Computed values

Formula & Space group & Theory & Result \\
\hline
Cu1 Ni2 Sn1 & Fm-3m, cubic & r2SCAN meta-GGA & calculated band gap 0.00 eV \\
HfW2O8 & C2/c & HSE06 hybrid DFT & calculated least direct gap 5.05 eV; calculated band gap with spin-orbit coupling 4.99 eV \\